Simulation summary

Q: What does r2SCAN+rVV10 give for the SnS-type PbGeSSe monolayer with an upper Ge–S sublayer and a lower Pb–Se sublayer (uniform P reversal with clamped lattice, s the all-atom path length) (remark: not checked against measurements)?
A: The metal-atom polar displacement along the armchair axis (s = 1.2 Å) is -0.33 angstrom, the metal-atom polar displacement along the armchair axis (s = 1.36 Å) is -0.42 angstrom and the metal-atom polar displacement along the armchair axis (s = 1.54 Å) is -0.49 angstrom.